DFT results

the step Al(N(CH3)2)I2* → AlI2* + N(CH3)2* on the Al/Sc-terminated Al3Sc(111) surface was studied in RPBE//rev-vdW-DF2 (remark: this method puts whole depositions too far uphill), where its reaction energy with each species adsorbed separately equals 0.40 eV.

the dissociation of adsorbed SiHF3 into adsorbed SiHF2 and F on Mo(111) was studied in rev-vdW-DF2 (remark: not checked against measurements), where its reaction energy with each species adsorbed separately equals -1.80 eV.

Within r2SCAN+rVV10, the reaction Si-O + HF → Si-F + H-O of one molecule with one Si-O bond in low-density a-SiO2 (single typical site: bond length 1.61 Å, Si under attack with 4 O neighbors, departing O with 2 Si neighbors and a bond angle of 146°) (remark: this method missed its lab check on reaction energies; the glass is a bond-switching model; the attacked bond doesn't fully break) is found to have an energy of the product minus that of the free molecule plus the empty glass of 0.19 eV.

Mo(NH3)(CO)* → Mo(NH3)* + CO* on the Mo/N-terminated β-Mo2N(001) surface was studied in rev-vdW-DF2 (remark: this method puts whole depositions too far uphill), where its reaction energy with each species adsorbed separately equals 0.10 eV.

Within RPBE//rev-vdW-DF2, scission of surface-bound CCCHCO into surface-bound CHCC and CO on Ru(10-11) (remark: not checked against measurements) is found to have a reaction energy with each species adsorbed separately of -0.86 eV.

The etch step *WF + *F → WF2(g) (the W is an adatom, and takes F from the terrace) on W(110) with 0.9×10¹⁴ cm⁻² F adsorbed on the terrace (1.13 nm² surface cell) was studied in RPBE//r2SCAN+rVV10 (remark: not checked against measurements), where its ΔE_rxn before desorption of the products equals -0.09 eV.

The reaction SiHCl2* → SiHCl* + Cl* (decomposition of an adsorbed fragment; the group's Cl moves to a surface Ge atom that is three or more bonds from its site, and its Si atom bonds to a surface Ge atom that is two bonds from its site) at the two atoms of one dimer (Ge-SiHCl2 and Ge-H) on otherwise clean Si(001)-2×1, with its top layer of Ge (2.36 nm² cell) was studied in RPBE//r2SCAN+rVV10 (remark: not checked against measurements), where its reaction energy for forming the product at the most favorable site found equals 0.06 eV.

Within r2SCAN+rVV10//rev-vdW-DF2, the reaction cyclo[CH2CHCHCHCHCH]* → C6H6* + H* on Cu(111) (remark: not checked against measurements) is found to have a reaction energy with each species adsorbed separately of -0.45 eV.

the elementary step H2O* → OH* + H* on the Si-terminated (011) surface of MnP-type RhSi (axes b < a < c) was studied in RPBE//rev-vdW-DF2 (remark: not checked against measurements), where its reaction energy with each species adsorbed separately equals -0.91 eV.

Within optB88-vdW//r2SCAN+rVV10, the reaction [C4H9S]* + MoF6 → F* + [C4H9S]MoF5* at a full inhibitor layer of butanethiol (bound by BuSH → C4H9S* + ½ H2; 5.6 per nm²) on pristine (100) surface of TiN (1.78 nm² supercell) (remark: not checked against measurements; in the adsorbed product the ligand only bridges to the surface; other bonds change too; the reference layer relaxed to a lower form) is found to have an E(adsorbed products) − E(separated reactants) of -0.97 eV.

CH2(ads) → CH(ads) + H(ads) on Si-terminated IrSi(011) (axes b < a < c) was studied in RPBE//rev-vdW-DF2 (remark: not checked against measurements), where its reaction energy with each species adsorbed separately equals 0.85 eV.

The reaction O-H* + MoO2Cl2 → O-MoO2Cl* + HCl on a-WO3 with 4.1 OH/nm² (W native oxide model) (1.46 nm² supercell) was studied in r2SCAN+rVV10 (remark: not checked against measurements; one patch of a glass that a learned potential made; other bonds change too), where its E(adsorbed products) − E(separated reactants) equals -0.43 eV, its ΔE_rxn (separated reactants → separated products) equals 0.01 eV and its by-product desorption energy equals 0.44 eV.

the reaction H2* → 2 H* on Ir(111) precovered with 1.2 (MeCp) per nm² (surface cell area 1.61 nm²) was studied in RPBE//rev-vdW-DF2 (remark: not checked against measurements), where its reaction energy with each species adsorbed separately equals -0.56 eV.

The reaction O-H* + O-Zr(NEtMe)3* → (O)2Zr(NEtMe)2* + HNEtMe (later ligand exchange; following O-H* + Zr(NEtMe)4 → O-Zr(NEtMe)3* + HNEtMe; the grafted Zr is bonded to one O and one OH of the surface) on amorphous InGaZnO4 with an areal OH density of 6.9 groups/nm² (1.16 nm² surface cell) was studied in HSE06-D3(BJ)//r2SCAN+rVV10 (remark: not checked against measurements; may be largely strain; one patch of a glass that a learned potential made; other bonds change too), where its energy change of reaction, final state = separated products equals -0.11 eV, its energy of reaction to the adsorbed products (desorption not included) equals -1.12 eV and its product desorption energy equals 1.01 eV.

Within r2SCAN+rVV10//rev-vdW-DF2, scission of surface-bound CH2C(O)CHCCHC into surface-bound CCHCCHCO and CH2 on Rh(111) (remark: not checked against measurements; the slab's lower magnetic state isn't used) is found to have a reaction energy with each species adsorbed separately of 0.15 eV.

the reaction Ti(N(CH3)2)2Cl2* + AlI2* → Ti(N(CH3)2)2Cl* + AlClI2* on Al-terminated Al3Ti(110) was studied in optB88-vdW//rev-vdW-DF2 (remark: this method puts whole depositions too far uphill), where its reaction energy with each species adsorbed separately equals 0.04 eV.

The reaction SiH4(g) → SiH3* + H* (dissociative adsorption; SiH3 goes to the Ga adatom and H to the Ga rest atom) at an adatom and the nearest rest atom (bare Ga and bare Ga) on Ga-adatom-stabilized clean GaN(0001)-(2×2) surface (1.05 nm² surface cell) was studied in HSE06-D3(BJ)//r2SCAN+rVV10 (remark: not checked against measurements; other bonds change too; the product isn't quite the equation's), where its overall reaction energy, from the separated reactants to the product equals -1.55 eV.

The reaction BuNH2* → BuNH2 at a full inhibitor layer of butylamine (bound by BuNH2 + OH* → C4H10N* + H2O; 3.6 per nm²) on a-Al2O3 slab with 7.2 surface OH per nm² (1.11 nm² supercell) was studied in rev-vdW-DF2//r2SCAN+rVV10 (remark: r2SCAN+rVV10 missed its lab check on layers' densities and losses; one patch of a glass that a learned potential made; the gaseous product is hardly bound there; the slab has a lower form), where its reaction energy with products adsorbed equals 0.83 eV.

The reaction C (second layer) + Si (top layer) → C (top layer) + Si (second layer) (direct exchange between the top two layers; the two bonded atoms swap places directly, with no adatom or vacancy to help) on Si(001)-2x1:Cl (2.36 nm² surface cell) was studied in rev-vdW-DF2//r2SCAN+rVV10 (remark: not checked against measurements), where its energy of reaction equals 1.24 eV.

Within r2SCAN+rVV10//rev-vdW-DF2, CHNH2(a) → CNH2(a) + H(a) on HfN(100)-Hf/N (remark: not checked against measurements; the program warned about an electronic state) is found to have a reaction energy with each species adsorbed separately of 0.35 eV.

The reaction Ru(EtCp)2 → C14H17Ru* + H* (by C-H scission, and then H2O leaves to the gas; Ru(EtCp)2 = bis(ethylcyclopentadienyl)ruthenium) at a full inhibitor layer of acetylacetone (enol) (bound by Hacac + OH* → C5H7O2* + H2O; 2.8 per nm²) on model of the native oxide film on cobalt, wurtzite CoO(0001) with bridging OH at a surface density of 5.7 nm⁻² (1.40 nm² supercell) was studied in HSE06-D3(BJ)//r2SCAN+rVV10 (remark: not checked against measurements; other bonds change too), where its E(adsorbed products) − E(separated reactants) equals 1.64 eV and its ΔE_rxn (separated reactants → separated products) equals 2.49 eV.

The reaction Cl* + H* → HCl(g) (recombinative desorption; both atoms leave one Si atom) with both atoms from the first of two neighbouring top atoms that aren't dimerised (SiH-Cl and SiH-H) on otherwise H-covered Si(001)-2×1 (2.36 nm² cell) was studied in rev-vdW-DF2//r2SCAN+rVV10 (remark: not checked against measurements), where its energy change of reaction, final state = separated products equals 2.24 eV, its energy of reaction to the adsorbed products (desorption not included) equals 1.97 eV and its product desorption energy equals 0.27 eV.

the CH3CH(CH3)OH(a) → CH3CH(CH3)O(a) + H(a) step on the C49-TiSi2(021) slab terminated by Si (bulk cell with a < c < b) was studied in optB88-vdW//rev-vdW-DF2 (remark: not checked against measurements), where its reaction energy with each species adsorbed separately equals -1.49 eV.

Within ωB97M-V//r2SCAN+rVV10, the reaction [C2H3O2]* + RuCpEt(CO)2 → [C2H3O2]Ru(C5H5)Et(CO)* + CO (RuCpEt(CO)2 = dicarbonyl(cyclopentadienyl)(ethyl)ruthenium) at a full inhibitor layer of acetic acid (bound by AcOH + NH2* → C2H3O2* + NH3; 4.3 per nm²) on amorphous Si3N4 surface with 4.3 NH2 nm⁻² and 4.3 NH nm⁻² (1.16 nm² supercell) (remark: not checked against measurements; its edge-sharing tetrahedra may be unusually reactive; one patch of a glass that a learned potential made; the separated products may be too high; the slab has a lower form) is found to have a ΔE_rxn (separated reactants → separated products) of 0.89 eV.